DFT results

When Ag2MgSnTe4 (I-42m) is calculated with r2SCAN+rVV10, the average volume per atom is 33.1 Å3/atom.
We ran r2SCAN+rVV10 on CuCoCr2Te6 (P3m1) and found that its average volume per atom is 24.5 Å3/atom.
When Ba4MnTi3(BO3)8 (R-3c) is calculated with r2SCAN+rVV10, the average volume per atom is 11.8 Å3/atom.
When NaNiMn12Fe3W6O36 (P1) is calculated with r2SCAN+U, the average volume per atom is 11.9 Å3/atom.
When W2NiCu (I-4m2) is calculated with DFT-r2SCAN, the average volume per atom is 13.6 Å3/atom.
We ran r2SCAN+rVV10 on FePdSnGeS4 (P21) and found that its average volume per atom is 17.6 Å3/atom.
We ran r2SCAN+rVV10 on PtO2(NO2)(NO3) (P21/c) and found that its average volume per atom is 12.1 Å3/atom.
When HgGaAsTe (P3m1) is calculated with DFT-r2SCAN, the average volume per atom is 28.4 Å3/atom.